Computed values

amorphous GaZnO_x (Ga/Zn = 5/1), O atom (bonded to 2 Ga and 2 Zn at 1.88 to 2.13 Å), non-defective cell, melt-quench realization 4 by LAK on r2SCAN geometries (remark: such values missed their lab check; a learned potential made the glass; the sign means little, as η is near 1) => quadrupole coupling C_Q of ¹⁷O -1.94 MHz
diamond cubic Si (Fd-3m), Pt on Si's site next to interstitial F, in its lowest form at each charge by r²SCAN => relaxation volume (charge +1, Fermi level at the valence band top) 7.3 Å³, relaxation volume (charge +1, Fermi level at the conduction band bottom) 4.4 Å³, slope of the formation energy with tensile biaxial strain in the (001) plane (charge +1, Fermi level at the valence band top) -56 meV/%, slope of the formation energy with tensile strain under uniaxial stress along [110] (charge +1, Fermi level at the valence band top, minimum over orientations) -85 meV/%, slope of the formation energy with tensile strain under uniaxial stress along [110] (charge +1, Fermi level at the valence band top, maximum over orientations) 33 meV/%
OCH₃-functionalized α-cristobalite SiO₂(101) (4.9 groups/nm²), O atom (in CO; bonded to C) of reacted CO (turned into C2H3O (with CH3 from the slab, on O)), adsorption density 0.61 nm⁻² by r2SCAN ΔSCF on r2SCAN+rVV10 geometries (remark: its lab check passed, but had no case like this; other products may be lower) => core-level O 1s binding energy (from the vacuum level of the adsorbate-free surface, calibrated to one measured line) 536.58 eV, core-level O 1s binding-energy shift (relative to the substrate's own line) -0.27 eV, initial-state part of the O 1s shift (relative to the substrate's own line) -0.45 eV, final-state (screening) part of the O 1s shift (relative to the substrate's own line) 0.18 eV
Ge(001)-(2×1):Cl surface, apart from the reacting sites, reaction H2O(g) → OH* + H* (dissociative adsorption) at the two atoms of one dimer (bare Ge and bare Ge), surface cell area 2.56 nm² by RPBE//r2SCAN+rVV10 (remark: not checked against measurements) => adsorption energy before reaction (negative if bound) -0.68 eV, reaction energy (from the separated reactants to the product) -0.69 eV
m-Hf₀.₅Zr₀.₅O₂ (001) slab in vacuum (P21/c, 6 cation layers), Hf and Zr in alternate planes, 2×1 cell, bare, doped with 1 N for O and 1 F for O per 53 Å² cell, dopants in the middle layers by r2SCAN on r2SCAN+rVV10 geometries (remark: not checked against measurements) => solution energy (taking up HF and NH3 and giving off H2O) 1.849 eV per N
PF₃ adsorbed at 15.3 Si nm⁻² precoverage on the Ni-terminated δ-Ni₂Si(100) surface (axes b<a<c), 1.05 nm² surface supercell by RPBE//rev-vdW-DF2 (remark: the same calculation in rev-vdW-DF2 missed its lab check on clean surfaces) => adsorption energy (negative if bound) 0.16 eV
isolated TiO₂(101) slab of 6 cation layers cleaved from bulk anatase (I41/amd), 2×1 cell with bare faces: 1 Ge substituted for Ti, 39 Å² cell, dopants in the central layers by r2SCAN+rVV10 (remark: not checked against measurements) => mean change on doping in the bond vectors of cation layer 1 (counted from the surface, mean of both faces) 0.01 Å, mean change on doping in the bond vectors of cation layer 2 (counted from the surface, mean of both faces) 0.02 Å, mean change on doping in the bond vectors of cation layer 3 (counted from the surface, mean of both faces) 0.04 Å
second transition state in the aqueous cleavage of the Si-N bond of SiF₃-NHSiH₃ (a silicon nitride cluster model) by F⁻, 4 further explicit waters, etchant at 1 mol/L, associative path; at this point: Si-O forms by B3LYP-D4/C-PCM => Si-N distance (bond to the leaving group) 1.746 Å, magnitude of the imaginary frequency 91 cm-1, Si-O distance (forming bond) 2.522 Å, angle between the forming bond and the bond to the leaving group 82 degrees
w-AlN, lithium incorporated on the aluminum sublattice (LiAl), spin state with total moment 3 μB for defect charge +1 and 2 μB for defect charge 0, metastable form of the defect at charge 0 by HISS (remark: the spin is unsure) => mass-weighted displacement ΔQ between the charge states (+1/0) 1.35 amu^½ Å, largest displacement of an atom between the charge states (+1/0) 0.17 Å
the intermediate in the aqueous oxidation of the Si-Si bond of SiH(NH2)2-SiH3 (a cluster model of silicon-rich nitride) by peracetic acid, 3 further explicit waters, etchant at 1 mol/L, multistep oxidation; at this point: adduct by B3LYP-D4/C-PCM => Si-Si distance (bond to the leaving group) 2.356 Å, Si-O distance (new bond) 1.851 Å, angle between the new bond and the bond to the leaving group 96 degrees
reduced-density amorphous InGaZnO₄ (ρ = 5.53 g cm⁻³), random O atom, without defects by r2SCAN with half a core hole (remark: such values missed their lab check; a learned potential made the glass) => centroid of the O K-edge absorption (over 528 to 548 eV, with 1 eV broadening, calibrated to ZnO's measured peak, mean over the 5 sites where it's bonded to 2 Ga and 1 Zn) 539.14 eV, centroid of the O K-edge absorption (over 528 to 548 eV, with 1 eV broadening, calibrated to ZnO's measured peak, mean over the 5 sites where it's bonded to 1 Ga and 2 Zn) 539.05 eV, centroid of the O K-edge absorption (over 528 to 548 eV, with 1 eV broadening, calibrated to ZnO's measured peak, mean over the 4 sites where it's bonded to 1 Ga and 3 Zn) 538.92 eV, centroid of the O K-edge absorption (over 528 to 548 eV, with 1 eV broadening, calibrated to ZnO's measured peak, mean over the 5 sites where it's bonded to 2 In, 1 Ga and 1 Zn) 538.71 eV, centroid of the O K-edge absorption (over 528 to 548 eV, with 1 eV broadening, calibrated to ZnO's measured peak, mean over the 5 sites where it's bonded to 2 In and 2 Zn) 538.52 eV
fluorinated wurtzite ZnO(10-10) with 11.9 F/nm², ligand transfer F* + SiI4 → I* + SiFI3, which hands I to a top Zn atom (originally bonded to 4 F and 1 O), surface unit cell of 1.34 nm² by r2SCAN+rVV10 (remark: the surface is metastable, as it has a lower form) => zero-point correction to the activation barrier (from the adsorbed state) -0.01 eV, zero-point correction to the transition-state energy (relative to the separated reactants) 0.00 eV, zero-point correction to the adsorption energy before reaction 0.01 eV, zero-point correction to the reaction energy (from the separated reactants to the separated products) 0.01 eV
(Be, Sn)-codoped w-GaN with Be on 4.17% and Sn on 4.17% of cation sites, stress-free, one Ga₄₄Be₂Sn₂N₄₈ SQS, most favourable unconstrained ferroelectric reversal path identified in a cell of 48 f.u. by r2SCAN+rVV10 => volume per cation site (at the transition state) 23.13 Å³, c/a ratio (at the transition state) 1.645, theoretical band gap (at the transition state) 2.09 eV
reaction Ti(C₆H₆)₂* → Ti(C₆H₆)* + C₆H₆* on Si-terminated C54-TiSi₂(111) precovered with 8.8 Cl per nm², 1.82 nm² surface supercell by RPBE//rev-vdW-DF2 (remark: the surface itself rearranges; an adsorbed state may be short-lived; the layer has a lower arrangement that the search missed; the barrier may be far too high, as the path may not begin at the reactant's lowest pose; the layer rearranges into a higher form than its reference, and a lower one may exist; may include a further rebuilding of the surface; DFT didn't follow the whole path) => activation barrier from the adsorbed reactant 0.48 eV
amorphous InGaZnO_x (In/Ga/Zn molar ratio 4/1/1), In atom (neighbours O at 2.09, 2.10, 2.20 and 2.25 Å; H at 1.75 Å; nearest metal In at 3.18 Å; 1.75 Å from the defect) at an O vacancy holding one H (charge -1; as H on metal; the missing O was bonded to 4 In; nearest metals In at 1.6 Å, In at 2.0 Å, In at 2.3 Å, In at 2.7 Å and In at 3.8 Å) by LAK on r2SCAN geometries (remark: such values missed their lab check, which had only other elements; a learned potential made the glass; it may ionize in a larger cell; metals trap two of the electrons, and in HSE06 such forms are almost never as stable as charge +1) => quadrupole coupling C_Q of ¹¹⁵In -341 MHz, field-gradient asymmetry η 0.65
bare W(110), S atom (bonded to 4 W of the surface) of reacted SF4 (split into S (on W) and 4 × F (on W)), coverage 0.88 per nm² by RPBE ΔSCF on r2SCAN+rVV10 geometries (remark: not checked against measurements; other products may be lower) => core-level S 2p3/2 binding-energy shift (relative to S bonded to 4 F in gaseous SF4, after adding the adsorbate-free surface's work function) -10.33 eV
Pca2_1 HfO₂ (100) slab in vacuum (6 cation layers), 2 In_Hf (2nd cation layer) + 1 V_O per 1×2 cell, cell area 51 Å², clean slab, polar axis ∥ [001] by r2SCAN on r2SCAN+rVV10 geometries (remark: the same calculation in r2SCAN+rVV10 missed its lab check; the doped film is only metastable with the dopants in the middle; includes a rearrangement of a face with the dopants in the middle) => segregation energy from the film's middle (negative if favorable) -0.139 eV per In
wurtzite GaN (P6₃mc, #186), calcium–fluorine complex (Ca_Ga–Fᵢ), C1-symmetric defect with net charge -1 by r²SCAN => bond length F-Ga (the shortest at the defect) 2.013 Å, net spin moment 1 μB
MoOCl₄* → MoOCl₃* + Cl* on Mo(110) precovered with 14.3 Al/nm², 1.12 nm² surface supercell by RPBE//rev-vdW-DF2 (remark: it may split as it lands) => activation barrier from the adsorbed reactant 0.25 eV
sphalerite-structure Al₀.₇₅Sc₀.₂₅N:(Mg,Hf) with 2.08 at.% Mg and 2.08 at.% Hf relative to all cations, fully relaxed, single Al₃₄Sc₁₂HfMgN₄₈ SQS by r2SCAN+rVV10 (remark: not checked against measurements) => lattice constant a 4.508 Å
β-phase Si₃N₄ (0001) surface functionalized with fluorine at 6.0 atoms/nm² and NH at 6.0 groups/nm², etch step (*N)2(*NH)SiF + HF(g) → (*N)(*NH)SiF2 + *NH (HF breaking the Si-N back bond (to *N)), 1.50 nm² supercell by HSE06-D3(BJ)//r2SCAN+rVV10 (remark: r2SCAN+rVV10 missed its lab check on barriers) => activation barrier (from the adsorbed state) 1.20 eV, transition-state energy (relative to the separated reactants) 1.03 eV
alpha-Al₂O₃, carbon–calcium complex (CAl–CaAl), charge 0, atom: Ca with 6 O at 2.06 to 2.32 Å and 1 C at 2.99 Å, part of the defect by r2SCAN ΔSCF (remark: such values missed their lab check, which had only other elements) => core-level Ca 2p binding-energy shift (relative to Ca on Al's site at charge -1) 0.93 eV, initial-state part of the Ca 2p shift (relative to Ca on Al's site at charge -1) 0.95 eV, final-state (screening) part of the Ca 2p shift (relative to Ca on Al's site at charge -1) -0.02 eV
Ir(111) (clean), band of the C-H stretch of CH2 bonded to C and Ir (the lower in wavenumber of 2 such; one mode per cell) at the reacting site after the step ZnEt* → Zn* + Et* (earlier: ZnEt2 dissociates at its bond to Et), 1.0 nm² supercell by r2SCAN+rVV10 (remark: not checked against measurements; noisy force constants; the product may have lower forms) => infrared intensity (per cell, field normal to the surface) 0.1 km/mol
the reaction SiH4* → SiH3* + H* on Si-terminated PtSi(011) (axes b < a < c) precovered with 10.1 F per nm², 1.58 nm² cell by rev-vdW-DF2 (remark: this method missed its lab check on clean surfaces' barriers; the layer has a lower arrangement that the search missed; the surface itself rearranges; counts from the reactant's rearranged layer; the top may be too high, as its layer is in a higher form than the reactant's; may include a further rebuilding of the surface; the barrier may be too low, as DFT didn't follow the whole path) => energy of the transition state relative to the gas-phase reactant 0.71 eV